antiperovskite AlGd₃C, -3.6% biaxial (001) strain at constant perpendicular cell length by LDA -> electronic DOS in a window of about ±0.2 eV centered on the Fermi energy 0.534 states/eV per atom, electron spin polarization in an energy window around E_F -19.08 %, highest spin moment of any atom 6.935 μB
WPdCu (Cmcm) by r2SCAN -> ρ 14.06 g/cm³, average nearest-neighbor distance 2.631 angstrom, lattice parameter a 2.676 angstrom, lattice constant b 14.14 angstrom, c lattice constant 4.418 angstrom, average Cu-site bond length (12 nearest neighbors) 2.676 angstrom